Computed values

MS-PBEl predicts that the N_{O} defect (3-fold site) in glaserite-type Mo2NaK3O8 (P-3m1) (1 in 24) has a M_tot per cell of 1 μB and a maximum site-projected spin moment of 0.523 μB. r2SCAN meta-GGA predicts that a neutral Ge-on-Si antisite (site 2 of 5) in GeSi11 (P31m) (36-atom cell) has a mean radial displacement of the defect's first coordination shell (positive outward) of 0.032 Å and a greatest distance moved by any host atom of 0.035 Å. DFT-LDA predicts that the NiPt3(110) surface (Pmmm) (8.8 Å film) has a magnetic moment of 0.34 μB/atom. HISS gives a 2D slab of Mo2W3S5Se5 (Cm) (2 layers) a calculated min. direct gap of 2.020 eV and a hole eff. mass (directional harmonic avg.) of 0.978 m_e. vdW-DF-cx gives Pd5AuAs (P4/mmm) a density of states N(E) averaged over approximately E_F ± 0.4 eV of 0.537 states/eV per atom. GGA-PBEsol gives the Sn_{Mo} defect (site 2 of 3) in Cr2Mo3W3N8 (P3m1) (11.1% Sn) (remark: doubtful) an a of 2.811 Å, a lattice constant c of 22.43 Å, an average of the 6 shortest interatomic distances from the doping site of 2.366 Å and a relative change in volume per atom of 1.675 %. HSE06 hybrid DFT gives a (100) film of YCu2Si2 (about 8 Å thick, with Ag for the outermost Cu) a calculated E_gap of 0.00 eV. rSCAN predicts that a sheet of InS has a hole eff. mass (directional harmonic avg.) of 3.977 m_e. GGA-PBEsol gives the Pd_{Ni} defect (next to 6 Fe and 6 Ni) in Ni7Fe2 (P-31m) (1 in 21) a ΔE_sub of 0.35 eV. GGA-PBEsol gives InScZn2K2Cl12 (C2) a volume per atom of 27.3 Å³/atom. r2SCAN+SOC predicts that Nb3Ta3Hf2C8 (C2/m) has a density of states N(E) averaged over approximately E_F ± 0.4 eV of 0.310 states/eV per atom. rMS-RPBEl gives the Re_{Fe} defect in Heusler Co2FeGe (Fm-3m) (1 in 8) (remark: doubtful: it includes the strain energy of another functional's geometry) a ΔE_sub of 1.78 eV. GGA-PBEsol gives a neutral O interstitial in Li3NbO4 (Pmn21) (32-atom cell, from the pure elements) a formation energy E_f of 1.05 eV. HSE12 predicts that the (11-20) surface of MgLa2SnO6 (R-3) (11.4 Å film) has an ionization energy of 7.19 eV. OFR2 gives SnNi3Sc4 (C2/m) a density of states N(E) averaged over approximately E_F ± 0.4 eV of 0.679 states/eV per atom. rVV10 predicts that a 2D slab of As3Se4 (R-3m) (1 layer) has a cleaving energy of 0.42 J/m2. PBEsol+SOC predicts that the La_{U} defect in V2U (Fd-3m) (1 in 8) has a density of states N(E) averaged over approximately E_F ± 0.4 eV of 1.808 states/eV per atom. HSE06 hybrid DFT gives ZnCdMgS3 (Cm) an E_f of -1.10 eV/atom. r2SCAN+rVV10 gives a neutral Pd-on-Mg antisite (14-fold site) in Mg3Pd4Al (I4/mmm) (32-atom cell) a density of states N(E) averaged over approximately E_F ± 0.4 eV of 0.358 states/eV per atom. rev-vdW-DF2 predicts that BiInAu (P6_3mc) (remark: doubtful: it includes the strain energy of another functional's geometry) has an E_f of -0.03 eV/atom. vdW-DF3-opt2 gives ZnAu4Mg2Ba (R-3m) a density of states N(E) averaged over approximately E_F ± 0.4 eV of 0.392 states/eV per atom. GGA-PBEsol gives the Co_{Ir}^{0} defect in Co4IrZr (F-43m) (24-atom cell, from the pure elements) a formation energy E_f of 0.79 eV. rVV10 gives the Sb_{W} defect (site 4 of 4) in W2SSe3 (P3m1) (1 in 12) a calculated occupied-unoccupied gap of 0.000 eV. DFT-LDA predicts that Pb substituting for Tl in KTlI2 (R-3m) (1 in 7) (remark: doubtful: the moment doesn't fit the electron count, so bands are partly filled on this k-mesh) has a calculated largest gap near E_F of 2.404 eV and a calculated occupied-unoccupied gap of 0.000 eV. GGA-PBEsol gives the V_{Cu}^{0} defect in Cu3Fe4DyO12 (Im-3) (40-atom cell) a mean radial displacement of the defect's first coordination shell (positive outward) of 0.070 Å and a greatest distance moved by any host atom of 0.077 Å. HSE06 hybrid DFT gives the V_{Ga}^{0} defect in GaIn3As4 (Pmm2) (32-atom cell, from the pure elements) (remark: doubtful: it includes the strain energy of another functional's geometry) a formation energy E_f of 4.36 eV. vdW-DF-cx gives a neutral Mg vacancy (next to 7 Mg and 3 Pd) in SrMg9Pd3 (P-1) (26-atom cell) a density of states N(E) averaged over approximately E_F ± 0.4 eV of 0.450 states/eV per atom. SCAN+rVV10 predicts that the SnPdS(001) surface (P2_13) (12.2 Å film) (remark: doubtful: it includes the strain energy of another functional's geometry) has a surface formation energy of 0.89 J/m2. r2SCAN meta-GGA gives the In_{Sn} defect in SnHf5Sb2 (C2/c) (1 in 4) a density of states N(E) averaged over approximately E_F ± 0.4 eV of 0.632 states/eV per atom. ωB97X predicts that the V_{O}^{0} defect (next to 1 Co) in CoTiSr4O8 (Cmmm) (28-atom cell) (remark: doubtful: the run may have ended in a false, metastable or unconverged electronic or spin state) has a calculated largest gap near E_F of 7.405 eV, a calculated occupied-unoccupied gap of 7.405 eV, a M_tot per cell of 2 μB and a maximum site-projected spin moment of 1.673 μB. rVV10 predicts that a 2D slab of AgBrCl (Cm) (2 layers) has a cleaving energy of 0.34 J/m2. AM05 gives the Ge_{Si} defect in PdTiSi (Pnma) (1 in 8) (remark: doubtful: it includes the strain energy of another functional's geometry) a ΔE_sub of 0.52 eV.